Calculated properties

When an interstitial Li atom next to a Ti atom occupying a Hf lattice site in monoclinic hafnium oxide (charge 0, spin 1/2, about C1 symmetry, nucleus: O with 1 Ti at 2.02 Å and 2 Hf at 2.03 Å, 2.02 Å from the atom with the most spin) is calculated with HSE06 hybrid DFT, the ¹⁷O A-tensor eigenvalue of smallest magnitude is -2.29 MHz, the intermediate-magnitude principal value of the ¹⁷O hyperfine tensor is 4.44 MHz, the ¹⁷O principal hyperfine coupling constant (largest in magnitude) is 4.97 MHz and the core-polarisation term of the isotropic ¹⁷O HFCC is 0.42 MHz.
We ran HSE06 hybrid DFT on a vacant O site next to a La atom occupying an Al lattice site in sapphire (alumina) (charge +1, spin 1/2, about C1 symmetry, nucleus: O with 4 Al at 1.87 to 1.98 Å, 3.3 Å from the atom with the most spin) and found that its ¹⁷O A-tensor eigenvalue of smallest magnitude is -32.7 MHz, its intermediate-magnitude principal value of the ¹⁷O hyperfine tensor is -32.9 MHz, its ¹⁷O principal hyperfine coupling constant (largest in magnitude) is -51.8 MHz and its core-polarisation term of the isotropic ¹⁷O HFCC is 4.40 MHz.